Relaxed structures from a DFT study of the aqueous cleavage of the Si-N bond of SiF3-N(SiH3)2 (a cluster model of silicon nitride) by two HF; 3 further explicit waters, its parts already together

They can include metastable forms and fragments. Learned potentials proposed many of the starting structures.

An intermediate (5 F, 14 H, 1 N, 3 O and 3 Si atoms, singlet), relaxed in B3LYP-D4 in a continuum of water:
26
pbc="F F F"
F 0.249 0.668 1.22
Si -0.834 -0.54 0.651
F -1.933 -1.64 0.005
F -1.851 -0.22 1.945
N -1.756 0.914 -0.356
Si -0.775 1.629 -1.707
Si -3.449 0.48 -0.852
F -0.008 -1.748 1.494
F 0.166 -0.756 -0.72
O 2.517 -1.861 2.521
O 2.831 0.293 1.216
O 2.845 -0.526 -1.189
H -0.82 0.695 -2.846
H 0.591 1.922 -1.246
H -1.461 2.89 -2.075
H -4.071 1.752 -1.293
H -3.372 -0.446 -1.996
H -4.19 -0.061 0.298
H 1.872 -0.651 -1.209
H 3.012 -2.625 2.182
H 2.831 -0.587 1.765
H 3.036 0.149 -1.86
H 1.879 0.587 1.259
H 2.954 0.009 0.228
H 1.592 -1.989 2.216
H -1.853 1.66 0.348
